tetragonal ordered GaAs0.25P0.25Sb0.5 (space group I-4, #82), +1.5% [100] uniaxial strain by HSE06 → volume 25 Å³/atom
monoclinic AlZn2V (space group C2/m, #12) by PBEsol → volume 14 Å³/atom
SOF2 (space group P1) by LDA → volume 14 Å³/atom
rhombohedral cadmium hafnate (CdHfO3) (space group R-3, #148) by LDA → volume 13 Å³/atom